[r2SCAN with spin–orbit coupling] sodium octahydridotriborate (NaB3H8) [#31], mobile electrons: thermoelectric power (TEP) at 900 K with doping of 1e+18 per cubic centimetre = -742 μV/K, thermoelectric power (TEP) at 900 K with doping of 1e+19 per cubic centimetre = -543 μV/K, thermoelectric power (TEP) at 900 K with doping of 1e+20 per cubic centimetre = -346 μV/K, thermoelectric power (TEP) at 900 K with doping of 1e+21 per cubic centimetre = -155 μV/K
[r2SCAN] AgZn2GaO4 [#121] (remark: signs depend on the cell's orientation): bare electronic contribution to r63 = -11.2 pm/V, bare electronic contribution to r41 = -11.5 pm/V
[r2SCAN+U] Mg3FeSi2O8 [#26], T = 600 K: phonon thermal conductivity = 4.0 W m-1 K-1, k_L (no isotope scattering) = 4.0 W m-1 K-1, lattice thermal conductivity κ_L for 100 nm grains = 3.4 W m-1 K-1, lattice thermal diffusivity α_L = 1.1 mm²/s, C_V per unit volume = 3.50 MJ/(m³ K), mode-heat-capacity-weighted average anharmonic linewidth as a percentage of frequency = 3.2
[r2SCAN+U and HSE06] Li2CoCl4 [#10]: ion-clamped dielectric constant = 3.01, ionic dielectric constant = 5.39, refractive index (RI) = 1.73, birefringence Δn = 0.081, below-gap reflectance = 0.072, electronic polarisability = 12.8 Å³ per formula unit
[r2SCAN] Na4MgGe2Se6 [#5], T = 300 K: cubic force at classical thermal amplitudes (% of harmonic) = 21, percentage contribution of four-phonon processes to the scattering of heat-carrying phonons = 10, Wigner coherence term as a percentage of total κ_L = 21
[r2SCAN with spin–orbit coupling] Sr3CaTe4 [#65]: intrinsic σ/τ at 900 K = 0.00012 ×10¹⁸ per Ω m s
[r2SCAN] Sc6IrO12 [#148]: one-dimensional rms displacement of Sc atoms at 0 K = 0.042 angstrom, one-dimensional rms displacement of Ir atoms at 0 K = 0.025 angstrom, one-dimensional rms displacement of O atoms at 0 K = 0.055 angstrom
[r2SCAN] Cu2InAlTe4 [#82]: n_o = 3.155, n_c = 3.114
[r2SCAN+U] ZnCoIrO6 [P-31c] (remark: may be too low, without LO-TO splitting): frequency of the highest phonon mode = 716 cm⁻¹
[r2SCAN] LaRu2Si2 [#139]: ħΩ_p = 4.2 eV, rms Fermi velocity √⟨v_F²⟩ = 0.58 ×10⁶ m/s, logarithmic moment ω_ln of the Eliashberg function = 19 meV, Allen–Dynes root-mean-square phonon frequency ω_2 = 26 meV, λ⟨ω²⟩ = 170 meV², phonon energy at which the cumulative electron-phonon coupling λ(ω) reaches half its total = 16 meV
[r2SCAN] FeNiAs [#6] (remark: has imaginary modes): phonon ω_min (imaginary modes negative) = -21 cm⁻¹
[r2SCAN+rVV10] ZnSnSbAs [#160]: Zn–As nearest-neighbor distance = 2.49 angstrom, Sn–As nearest-neighbor distance = 2.58 angstrom, Zn–Sb nearest-neighbor distance = 2.79 angstrom
[r2SCAN] zinc fluorogermanate (ZnGeF6) [#163]: lattice vibrational free energy at 50 K = 59 meV per atom, lattice vibrational free energy at 100 K = 57 meV per atom, lattice vibrational free energy at 200 K = 47 meV per atom, lattice vibrational free energy at 298 K = 29 meV per atom, lattice vibrational free energy at 600 K = -64 meV per atom, lattice vibrational free energy at 1000 K = -245 meV per atom
[r2SCAN+rVV10] Pb2HgCrO6 [#2]: Pb phonon band center = 82 cm⁻¹, Hg phonon band center = 98 cm⁻¹, Cr phonon band center = 440 cm⁻¹, O phonon band center = 399 cm⁻¹
[r2SCAN+rVV10] tungsten tetrachloride oxide (WOCl4) [#79]: lattice vibrational free energy at 50 K = 44 meV per atom, lattice vibrational free energy at 100 K = 40 meV per atom, lattice vibrational free energy at 200 K = 21 meV per atom, lattice vibrational free energy at 298 K = -7 meV per atom, lattice vibrational free energy at 600 K = -132 meV per atom, lattice vibrational free energy at 1000 K = -356 meV per atom
[r2SCAN+U and HSE06] Ba2SnVO6 [#139]: static dielectric constant κ = 28
[r2SCAN] SmMoO4Cl [#12]: electron polaron coupling constant α = 3.76, E_b (electron polaron) = 187 meV, polaron-renormalized electron effective mass = 3.4 m_0, effective LO phonon energy ħω_LO = 47 meV
[r2SCAN+rVV10] Zn2In2S5 [#186], T = 600 K: cubic force at classical thermal amplitudes (% of harmonic) = 28, percentage contribution of four-phonon processes to the scattering of heat-carrying phonons = 16, Wigner coherence term as a percentage of total κ_L = 12
[r2SCAN] LaF3 [P-3c1]: frequency of the highest phonon mode = 452 cm⁻¹, maximum longitudinal phonon frequency at the Gamma point = 452 cm⁻¹, average phonon frequency ⟨ω⟩ = 231 cm⁻¹, Debye temperature Θ_D based on the mean phonon frequency ⟨ω⟩ = 443 K, maximum phonon gap = 33 cm⁻¹, zero-point vibrational energy (ZPVE) = 43.0 meV per atom [observed: Debye temperature = 392 K (hexagonal)]
[r2SCAN+rVV10] spinel MgSc2Te4: lattice vibrational free energy at 50 K = 25 meV per atom, lattice vibrational free energy at 100 K = 19 meV per atom, lattice vibrational free energy at 200 K = -5 meV per atom, lattice vibrational free energy at 298 K = -41 meV per atom, lattice vibrational free energy at 600 K = -193 meV per atom, lattice vibrational free energy at 1000 K = -455 meV per atom
[r2SCAN] BiCuOSe [P4/nmm] (remark: without LO-TO splitting): highest phonon wavenumber at q = 0 (without LO–TO splitting) = 419 cm⁻¹
[r2SCAN+rVV10 and r2SCAN] SrTeSe2 [#31]: elastic tensor component C44 = 9.2 GPa, elastic tensor component C55 = 26.0 GPa, elastic tensor component C66 = 12.0 GPa
[r2SCAN] CuGaAlO4 [#91]: lattice vibrational free energy at 50 K = 75 meV per atom, lattice vibrational free energy at 100 K = 74 meV per atom, lattice vibrational free energy at 200 K = 68 meV per atom, lattice vibrational free energy at 298 K = 55 meV per atom, lattice vibrational free energy at 600 K = -19 meV per atom, lattice vibrational free energy at 1000 K = -171 meV per atom
[r2SCAN] Ca5Si2N6 [#12], T = 600 K: intragrain lattice thermal conductivity along a for a grain size of 100 nm = 1.6 W m-1 K-1, κ_L ∥ b (within one 100 nm grain) = 1.3 W m-1 K-1, grain-interior phonon thermal conductivity parallel to c at 100 nm grain size = 1.4 W m-1 K-1
[r2SCAN] EuTiO3Cl [#12], T = 600 K: median v_g of heat-carrying phonons along the κ_max direction = 2.1 km s⁻¹, τ_median of heat carriers along the axis of largest κ = 2.3 ps
[r2SCAN] Fe5Al8 [#217], T = 300 K: cubic force at classical thermal amplitudes (% of harmonic) = 15, percentage contribution of four-phonon processes to the scattering of heat-carrying phonons = 7, Wigner coherence term as a percentage of total κ_L = 38
[r2SCAN and r2SCAN+rVV10] ZnGa2Te3S [#1]: ion-clamped dielectric constant = 8.31, ionic dielectric constant = 2.88, refractive index (RI) = 2.88, birefringence Δn = 0.144, below-gap reflectance = 0.235, electronic polarisability = 32.8 Å³ per formula unit
[r2SCAN+rVV10] barium diiodide (BaI2) [#189]: frequency of the highest phonon mode = 130 cm⁻¹, maximum longitudinal phonon frequency at the Gamma point = 130 cm⁻¹, average phonon frequency ⟨ω⟩ = 70 cm⁻¹, Debye temperature Θ_D based on the mean phonon frequency ⟨ω⟩ = 134 K, maximum phonon gap = 0 cm⁻¹, zero-point vibrational energy (ZPVE) = 13.0 meV per atom
[HSE06 with spin–orbit coupling] Zr2TiPd4As4 [#6]: number density of carriers of each sign without doping at 300 K = 3.3e+20 per cm³, number density of carriers of each sign without doping at 600 K = 3.8e+20 per cm³, number density of carriers of each sign without doping at 900 K = 4.5e+20 per cm³
[HSE06 with spin–orbit coupling] AgCu3In4Te8 [#1]: Seebeck coefficient at zero doping and T = 600 K = -412 μV/K, Seebeck coefficient at zero doping and T = 900 K = -266 μV/K
[r2SCAN with spin–orbit coupling] double perovskite Ba2InSbO6, mobile holes (h⁺): thermoelectric power (TEP) at 600 K with doping of 1e+18 per cubic centimetre = 808 μV/K, thermoelectric power (TEP) at 600 K with doping of 1e+19 per cubic centimetre = 609 μV/K, thermoelectric power (TEP) at 600 K with doping of 1e+20 per cubic centimetre = 411 μV/K, thermoelectric power (TEP) at 600 K with doping of 1e+21 per cubic centimetre = 215 μV/K
[r2SCAN+rVV10] TaClF8 [#54]: Cl–F nearest-neighbor distance = 1.60 angstrom, Ta–F nearest-neighbor distance = 1.86 angstrom